* HCO adsorbed on Ru(10-11): RPBE//rev-vdW-DF2 (remark: the same calculation in rev-vdW-DF2 missed its lab check) formation energy relative to CH4(g), H2O(g) and H2(g) 1.37 eV
* Mo((CH3)3CN) on the Mo(111) surface: r²SCAN+rVV10//rev-vdW-DF2 (remark: the same calculation in rev-vdW-DF2 missed its lab check) formation energy (reference phases: Mo(s), CH4(g), NH3(g), H2(g)) 1.52 eV
* interstitial F in a-InGaZnO4 at a reduced density of 5.24 g/cm³, site of a twofold-coordinated fluoride anion at charge -1, F–Zn and F–In distances of 2.04 and 2.20 Å respectively, Fermi energy at the conduction band edge, with respect to ½F2: DD-PBE0 (remark: a learned potential made the glass; not checked against measurements; one site in one model) ΔEf (charge -1) -3.76 eV
* Ni(CH2CHCH2)Cp adsorbed on Ni/Si-terminated NiSi(111) precovered with 13.0 Si per nm², lateral cell area: 1.16 nm²: rev-vdW-DF2 (remark: this method missed its lab check on clean surfaces) formation energy (against Ni(CH2CHCH2)Cp(g)) -0.65 eV
* cyclo[CCCH2CCHCHCHCH] adsorbed on Si-terminated PtSi(011) (axes b < a < c): optB88-vdW//rev-vdW-DF2 (remark: the same calculation in rev-vdW-DF2 missed its lab check) formation energy ΔEf with respect to gaseous CH4 and H2 9.90 eV
* cyclo[C(CHCH)CHCHCHCH](ads) on Rh(211): rev-vdW-DF2 (remark: this method missed its lab check) formation energy ΔEf with respect to gaseous CH4 and H2 5.62 eV
* PH2 on Pt(111): rev-vdW-DF2 (remark: this method missed its lab check) formation energy ΔEf with respect to gaseous PH3 and H2 -2.09 eV
* interstitial H near the interface of amorphous SiO2 on amorphous InGaZnO4 (model 2), 0.1 Å into the amorphous InGaZnO4 from interface 1, bonded to 1 O at charge +1, bonded to 1 In + 1 Zn at charge -1, Fermi level at the VBM of amorphous InGaZnO4, against H2 molecules: DFT (r2SCAN) (remark: one site in one model; not checked against measurements) ΔEf, charge state +1 -2.31 eV, ΔEf, charge state -1 2.33 eV
* SiClI2 on Si-terminated tetragonal MoSi2(112): rev-vdW-DF2 (remark: this method missed its lab check) formation energy referenced to gas-phase HCl, SiH4, HI and H2 -3.59 eV
* an interstitial O2 molecule in amorphous In-Zn oxide (In:Zn = 5:1), at a site beside a void where it rests at charge 0 as a triplet O2 molecule, with O bonded to In at 2.37 Å, In at 2.44 Å, and O bonded to no metal, Fermi level at the conduction band minimum, against O2 gas: HSE06 (relaxed in HSE06) (remark: a learned potential made the glass; not checked against measurements, and a related check on crystals missed; without dispersion; one site in one model; includes a lasting rearrangement of the glass) ΔEf (charge -1) 0.76 eV
* H interstitial near the amorphous ZrO2/amorphous SiO2 interface, d = 4.6 Å from interface 1 into a-ZrO2, bonding: 1 O (q = +1), 3 Zr (q = -1), EF = VBM of a-ZrO2, reference: molecular H2: HISS (remark: one site in one model; its depth differs with its charge; not checked against measurements) ΔEf, charge state -1 4.89 eV
* SiBr2I adsorbed on the Si-terminated NbSi2(10-12) surface: rev-vdW-DF2 (remark: this method missed its lab check) formation energy referenced to gas-phase HBr, SiH4, HI and H2 -3.59 eV
* O-O dimer formed by self-trapped holes (peroxide, defect charge +2) in an amorphous oxide with cation ratio In:Ga:Zn = 10:1:1, on atoms within a few Å of an O site at the top of the valence band, originally bonded to Ga at 1.89 Å, In at 2.10 Å, In at 2.25 Å, In at 2.38 Å, Fermi level at the conduction band minimum, against the perfect film: HISS (remark: a learned potential made the glass; not checked against measurements, and a related check on crystals missed; one site in one model; includes a lasting rearrangement of the glass) ΔEf (charge +2) 3.41 eV
* F on O's site in amorphous In-Ga-Zn oxide (In:Ga:Zn = 3:2:1), at an O site originally bonded to Ga at 1.88 Å, Zn at 1.98 Å, In at 2.36 Å, In at 2.58 Å, Fermi level at the conduction band minimum, against ½F2 and ½O2: DFT (r2SCAN) (remark: a learned potential made the glass; not checked against measurements; one site in one model) ΔEf (charge +1) -0.92 eV
* BH2 on W(110): RPBE//rev-vdW-DF2 (remark: the same calculation in rev-vdW-DF2 missed its lab check) formation energy ΔEf with respect to gaseous BH3 and H2 -2.27 eV
* adsorbed CCH2CH2CCCH2CHC on Ir(211) with preadsorbed O at 3.7 atoms/nm², lateral cell area: 1.09 nm²: RPBE//rev-vdW-DF2 (remark: the same calculation in rev-vdW-DF2 missed its lab check on clean surfaces; the layer rearranges into a higher form than its reference, and a lower one may exist) formation energy ΔEf with respect to gaseous CH4 and H2 10.49 eV, adsorption energy penalty vs. the clean surface (positive = weaker binding) 1.84 eV